crystal	space group	case	method	remark	¹⁷⁷Hf Fermi contact hyperfine interaction [MHz]	¹⁷⁷Hf anisotropic hyperfine parameter b (A∥ = a + 2b) [MHz]
monoclinic HfO2	P21/c	interstitial B, charge -2, spin 1/2, about C1 symmetry, nucleus: Hf with 7 O at 2.05 to 2.24 Å, 4.72 Å from the atom with the most spin	DD-PBE0 on HSE06 geometries	hardly checked against measurements for such a metal; this charge is never the stable one; the orbital term is left out, and may be large; the isotropic part lacks core polarization	20.2	1.36